## BaCuZnF7 [#14]
Boltzmann equation in r²SCAN+U results
relative contribution of phonon coherences to the lattice thermal conductivity at room temperature (BTE, r2SCAN+U): 20.60 %
r2SCAN+U BTE mode-averaged phonon linewidth normalized by frequency at room temperature: 3.26 %

## Cu2Mg(PO4)2 [#1]
Boltzmann equation in r²SCAN+U+rVV10 results
relative contribution of phonon coherences to the lattice thermal conductivity at room temperature (BTE, r2SCAN+U): 4.25 %
vdW-corrected r2SCAN+U average fractional phonon linewidth at room temperature: 1.71 %

## triclinic NiV2O6
Boltzmann equation in r²SCAN+U+rVV10 results
relative contribution of phonon coherences to the lattice thermal conductivity at room temperature (BTE, r2SCAN+U): 8.00 %
r2SCAN+U BTE mode-averaged phonon linewidth normalized by frequency at room temperature: 1.50 %

## Cu6CrO8 [Fm-3m]
Boltzmann equation in r²SCAN+U results
relative contribution of phonon coherences to the lattice thermal conductivity at room temperature (BTE, r2SCAN+U): 2.60 %
average frequency-normalised phonon broadening at room temperature at the r2SCAN+U level: 1.4 %

## BaCoO2 [#152]
Boltzmann equation in r²SCAN+U+rVV10 results
relative contribution of phonon coherences to the lattice thermal conductivity at room temperature (BTE, r2SCAN+U): 10.26 %
r2SCAN+U BTE mode-averaged phonon linewidth normalized by frequency at room temperature: 3.09 %

## La5Mo2O12 [#5]
Boltzmann equation in r²SCAN+U results
relative contribution of phonon coherences to the lattice thermal conductivity at room temperature (BTE, r2SCAN+U): 10.53 %
r2SCAN+U BTE mode-averaged phonon linewidth normalized by frequency at room temperature: 2.82 %

## LiFeF3 [Cmc21]
Boltzmann equation in r²SCAN+U results
relative contribution of phonon coherences to the lattice thermal conductivity at room temperature (BTE, r2SCAN+U): 9.15 %
average frequency-normalised phonon broadening at room temperature at the r2SCAN+U level: 3.0 %

## Mn3OF5 [C2/m]
Boltzmann equation in r²SCAN+U results
relative contribution of phonon coherences to the lattice thermal conductivity at room temperature (BTE, r2SCAN+U): 13.61 %
average frequency-normalised phonon broadening at room temperature at the r2SCAN+U level: 2.9 %

## SrCu2(SeO3)2Cl2 [#4]
Boltzmann equation in r²SCAN+U results
relative contribution of phonon coherences to the lattice thermal conductivity at room temperature (BTE, r2SCAN+U): 20.00 %
average frequency-normalised phonon broadening at room temperature at the r2SCAN+U level: 2.8 %

## Ba2V2O7 [#2]
Boltzmann equation in r²SCAN+U results
relative contribution of phonon coherences to the lattice thermal conductivity at room temperature (BTE, r2SCAN+U): 29.12 %
average frequency-normalised phonon broadening at room temperature at the r2SCAN+U level: 3.5 %

## Zn2Al3CrO8 [#166]
Boltzmann equation in r²SCAN+U results
relative contribution of phonon coherences to the lattice thermal conductivity at room temperature (BTE, r2SCAN+U): 1.65 %
r2SCAN+U BTE mode-averaged phonon linewidth normalized by frequency at room temperature: 0.75 %

## MnO2 [#87]
Boltzmann equation in r²SCAN+U results
relative contribution of phonon coherences to the lattice thermal conductivity at room temperature (BTE, r2SCAN+U): 0.37 %
average frequency-normalised phonon broadening at room temperature at the r2SCAN+U level: 0.4 %

## NiP2O6 [C2/c]
Boltzmann equation in r²SCAN+U results
relative contribution of phonon coherences to the lattice thermal conductivity at room temperature (BTE, r2SCAN+U): 18.00 %
r2SCAN+U BTE mode-averaged phonon linewidth normalized by frequency at room temperature: 2.67 %

## PbVO3 [P4mm]
Boltzmann equation in r²SCAN+U results
relative contribution of phonon coherences to the lattice thermal conductivity at room temperature (BTE, r2SCAN+U): 1.51 %
average frequency-normalised phonon broadening at room temperature at the r2SCAN+U level: 1.8 %

## FeCrTeO6 [#102]
Boltzmann equation in r²SCAN+U results
relative contribution of phonon coherences to the lattice thermal conductivity at room temperature (BTE, r2SCAN+U): 1.35 %
r2SCAN+U BTE mode-averaged phonon linewidth normalized by frequency at room temperature: 0.84 %

## NbVO4 [#12]
Boltzmann equation in r²SCAN+U results
relative contribution of phonon coherences to the lattice thermal conductivity at room temperature (BTE, r2SCAN+U): 4.96 %
r2SCAN+U BTE mode-averaged phonon linewidth normalized by frequency at room temperature: 1.96 %